DFT results

compound & space group & case & theory & electronic permittivity with the gap widened to HSE06's & static permittivity with the gap widened to HSE06's \\
\hline
InAl2Sb3 & P3m1 & carriers: holes & PBEsol, with the gap widened to HSE06's & 11.8 & 13.4 \\